Calculated properties

tetragonal TiAl(101) grown on orthorhombic ZrO2(110), lattice match 2 was studied in r2SCAN+rVV10 (remark: this method failed a lab check: work of separation), where its work of separation equals 1.96 J/m².

the β-AlInxGa1−xO3 (x = 0.25)/β-(AlxGa1−x)2O3 (x = 0.25) interface, pseudomorphic on β-Ga2O3(001) was studied in a dielectric-dependent hybrid + spin-orbit coupling (remark: this method failed a lab check: barrier for holes), where its hole barrier from the first layer into the second equals -0.150 eV.

the orthorhombic GeS(100)/cubic C(111) interface was studied in r2SCAN+rVV10 with HSE06 band edges, where its valence offset (film less substrate) equals -0.157 eV and its conduction offset (film less substrate) equals -3.77 eV.

Within r2SCAN+rVV10 with HSE06 band edges, the cubic CaF2(110)/rhombohedral NaTmS2(10-14) interface, lattice match 2 (remark: 4f levels left out) is found to have a valence offset (film less substrate) of -4.65 eV and a conduction offset (film less substrate) of 1.68 eV.

Cu(111) on Sn-ended CaSnO3(010) (orthorhombic perovskite structure) was studied in r2SCAN+rVV10, where its spacing equals 1.71 Å.

Within r2SCAN+rVV10, monoclinic Bi2In4S9(101) grown on monoclinic As2Te3(100) is found to have a work of separation of 0.400 J/m², a shortest distance across of 3.32 Å and an interface dipole of -0.100 eV.

Within r2SCAN+rVV10, hexagonal GaN(11-20) grown on cubic GaP(100) is found to have a work of separation of 1.76 J/m², a shortest distance across of 1.93 Å and an interface dipole of 0.496 eV.

Within r2SCAN+rVV10, Fm-3m Co2MnSi(211) on Pnma InSbS3(001) is found to have a shortest distance across of 2.08 Å and an interface dipole of -1.84 eV.

cubic KTaO3(110) grown on cubic YPtSb(110) was studied in r2SCAN+rVV10, where its work of separation equals 1.36 J/m², its shortest distance across equals 2.15 Å and its interface dipole equals 0.213 eV.

Within r2SCAN+rVV10, orthorhombic Pd3Te2(010) grown on cubic BAs(110) is found to have a shortest distance across of 2.14 Å and an interface dipole of -0.380 eV.

the 2D heterostructure CdPSe3/MoTe2 was studied in r2SCAN+rVV10 with HSE06 band edges, where its electron barrier from the lower sheet into the upper equals -0.150 eV.

Pnnm RuSb2(010) on P63/mmc ScAl3C3(10-12), fit 2 was studied in r2SCAN+rVV10, where its work of separation equals 1.62 J/m², its shortest distance across equals 2.19 Å and its interface dipole equals 0.904 eV.

the orthorhombic ZnGeN2(010)/orthorhombic GeSe(001) interface was studied in r2SCAN+rVV10 with HSE06 band edges, where its valence offset (film less substrate) equals -1.56 eV and its conduction offset (film less substrate) equals 0.374 eV.

Within HSE06 with r2SCAN's spin-orbit shift, the 2D heterostructure MoSeS/PtTeS is found to have a calculated lower sheet's gap of 1.23 eV and a calculated upper sheet's gap of 1.94 eV.

Within r2SCAN+rVV10, Im-3m Li(100) on F-43m GaN(110) is found to have a shortest distance across of 1.92 Å and an interface dipole of -1.55 eV.

the cubic NaBr(100)/cubic InAs(110) interface was studied in r2SCAN+rVV10 with HSE06 band edges, where its valence offset (film less substrate) equals -2.45 eV and its conduction offset (film less substrate) equals 2.60 eV.

Within r2SCAN+rVV10, cubic Ge(110) grown on tetragonal Pb2ZrTiO6(110) [perovskite (100)], lattice match 3 is found to have a work of separation of 0.842 J/m², a shortest distance across of 1.84 Å and an interface dipole of 1.36 eV.

Within r2SCAN+rVV10, Fm-3m TiN(100) on Fm-3m ZrB12(110) is found to have a work of separation of 2.37 J/m², a shortest distance across of 1.62 Å and a contact potential of -1.41 eV.

NdNiGe3 in Cmmm was studied in phonons alone in r2SCAN, at 300 K, where its mean free path of electrons at 300 K in r2SCAN equals 7.8 nm.

the cubic Si(110)/orthorhombic YAlO3(100) interface, lattice match 2 was studied in r2SCAN+rVV10 with HSE06 band edges, where its valence offset (film less substrate) equals 4.83 eV and its conduction offset (film less substrate) equals -1.41 eV.

the Sr/Si(100) interface was studied in r²SCAN, where its interface energy equals -0.511 J/m².

the Al2Te5 bilayer was studied in r2SCAN+rVV10 (remark: this method failed a lab check: work of separation), where its work of separation equals 0.257 J/m².

Fm-3m Xe(110) on C2/m As2Te3(201) was studied in r2SCAN+rVV10 with HSE06 band edges, where its valence offset (film less substrate) equals -3.10 eV and its conduction offset (film less substrate) equals 3.20 eV.

Within r2SCAN+rVV10 with HSE06 band edges, the rhombohedral NiBr2(0001)/tetragonal SnO2(100) interface is found to have a valence offset (film less substrate) of 1.78 eV and a conduction offset (film less substrate) of 2.21 eV.

Within r2SCAN+rVV10, R-3m MgCN2(01-12) on Pm-3m CsHgF3(100) is found to have a work of separation of 1.14 J/m², a shortest distance across of 1.98 Å and an interface dipole of 1.16 eV.

hexagonal ZnS(10-10) grown on orthorhombic Cu2HgSiS4(010) was studied in r2SCAN+rVV10, where its work of separation equals 0.554 J/m², its shortest distance across equals 2.28 Å and its interface dipole equals 0.315 eV.

orthorhombic Ca3AsN(001) grown on tetragonal SnO2(100), lattice match 4 was studied in r2SCAN+rVV10, where its work of separation equals 1.29 J/m², its shortest distance across equals 2.37 Å and its interface dipole equals -3.60 eV.

Within r²SCAN, AlSc4N3 in P6_3/mmc (wavelength: 450, thickness: 10) is found to have a yellowness b* of 4, a chroma C* of 5, a share of sunlight that a flat surface absorbs of 54 %, a transmittance of daylight through a film 10 nm thick of 52 %, a width of the hyperbolic range of photon energy of 0.35 eV and a contrast of the reflectance between polarisations at 450 nm of 0 points.

hexagonal Zn(0001) grown on hexagonal Ti2AlN(0001) was studied in r2SCAN+rVV10, where its work of separation equals 3.33 J/m², its shortest distance across equals 2.57 Å and its contact potential equals -0.627 eV.

orthorhombic Ni2Si(100) grown on cubic Li3Sb(100) was studied in r2SCAN+rVV10 (remark: this method failed a lab check: work of separation), where its work of separation equals 2.00 J/m².

Within r²SCAN, the (301) surface of Er2MgGa2 in P4/mbm is found to have a work function of 3.66 eV.

the ZnxCd1−xSe (x = 0.1875)/Hg0.625Cd0.1875Mg0.1875S0.875Se0.125 interface, pseudomorphic on InP(001) was studied in HSE06 + spin-orbit coupling, where its electron barrier from the first layer into the second equals -0.487 eV, its hole barrier from the first layer into the second equals 0.253 eV, its calculated first layer's gap equals 1.46 eV and its calculated second layer's gap equals 1.22 eV.